Simulation summary

Crystal, Symmetry, System, Functional, Remark, Result
Zn2Rb2OS2, No. 12, "neutral zinc vacancy (VZn), simulation box of 28 atoms", DFT (r2SCAN), doubtful, maximum site-projected spin moment 0.728 μ_B
Sn3Zr2S7Se3, No. 8, "two-dimensional (2D) nanosheet, 1L", HSE06+D3, -, theoretical electronic band gap 1.70 eV
Pd2CuAl3, P-3m1, -, DFT (PBEsol), -, DOS within ~0.2 eV of EF 0.212 states/eV per atom
Ti3Ta2Al2C3 (titanium tantalum aluminum carbide), No. 160, "neutral carbon vacancy (VC) (site 3 of 3), 40 atoms per supercell, pure elements as reference", hybrid DFT (HSE06), doubtful: it includes the strain energy of another functional's geometry, E_f 3.58 eV
Ca4GeTe2S3, No. 5, -, hybrid DFT (HSE06), -, mean atomic volume 26.7 Å³ per atom
Mg-La-Pd-In compound MgLaPd4In2, No. 166, -, HSEsol, -, theoretical electronic band gap 0.00 eV
Ce4Rh12Si (cerium rhodium silicide), No. 229, "neutral cerium vacancy (VCe), 34 atoms per supercell, pure elements as reference", hybrid DFT (HSE06), doubtful: it includes the strain energy of another functional's geometry, E_f 6.85 eV
Pd-Cu-Sn compound Pd5CuSn2, No. 55, "neutral palladium vacancy (VPd) (site 3 of 3), 32 atoms per supercell, pure elements as reference", DFT (r2SCAN), -, E_f 1.34 eV
Pd-Zn compound Pd5Zn, No. 189, -, PET-MAD-S 1.6 (machine-learned potential), without LO-TO splitting, top zone-centre optical mode 219 cm^-1
InBr3 (indium bromide), No. 12, "two-dimensional (2D) nanosheet, thickness of 3 layers", GW (G0W0@PBEsol), -, theoretical direct band gap 4.810 eV
Cs2ThCl6 (cesium thorium chloride), No. 225, "(111) facet, slab thickness = 12.3 Å", TASK, -, ionization potential 7.65 eV
Ga4NP2As, No. 156, "neutral native gallium interstitial (Ga_i), simulation box of 32 atoms", DFT (r2SCAN), doubtful: a reported test of magnetic order or of stability may not show what is said of it, max. displacement of host atoms 1.295 angstrom